{"compound": "GaAlP2", "space_group": "P-4m2", "system": "-2% biaxial strain in the (001) plane", "method": "r²SCAN", "mean electron effective mass [electron masses]": 0.48}
{"compound": "InB₃N₄", "space_group": "P-43m, No. 215", "method": "revTPSS", "mean electron effective mass [electron masses]": 0.91}
{"compound": "wurtzite MgO", "space_group": "P6₃mc, No. 186", "method": "LDA", "mean electron effective mass [electron masses]": 0.35}
{"compound": "ZrHfO4", "space_group": "I41/a", "system": "on the lattice of ZrGeO4", "method": "PBE", "mean electron effective mass [electron masses]": 1.11}
{"compound": "Al₂PAs", "space_group": "P3m1, No. 156", "system": "biaxially strained by +2.4% in the (11-20) plane, cell otherwise fixed", "method": "PBE", "mean electron effective mass [electron masses]": 0.33}
{"compound": "zincblende InP", "system": "uniaxial strain ∥ [001]: -1.5%", "method": "PBE", "mean electron effective mass [electron masses]": 0.05, "measured": "unstrained InP (F-43m): electron mass 0.077 m_e (at Γ)"}
{"compound": "defect chalcopyrite CdGa₂Te₄", "method": "PBEsol", "remark": "doubtful", "mean electron effective mass [electron masses]": 0.11}
{"compound": "c-BAs", "system": "biaxially strained by +2.4% in the (111) plane, cell otherwise fixed", "method": "GFN1-xTB (tight binding)", "mean electron effective mass [electron masses]": 0.37}